Crystal  Symmetry  Method  E_form [eV per atom]  measured
cubic PtS2 (platinum disulfide)  Pa-3  rVV10  -0.23  PtS2 (P-3m1): formation enthalpy = -26.64 kcal/mol, or -0.3851 eV/atom (298 K)